Simulation summary

AlPd2Ba (No. 194)
functional: SCAN
mean atomic volume: 23.5 Å^3/atom

Hf2N2S (P-3m1), +0.75% uniaxial strain along [0001]
functional: vdW-DF-cx
mean atomic volume: 14.1 Å^3/atom